First-principles data

tetragonal CaFe$_{2}$Si$_{2}$ (calcium iron silicide) in I4/mmm
functional: DFT-LDA
remark: doubtful
atomic volume: 14.4 A^3/atom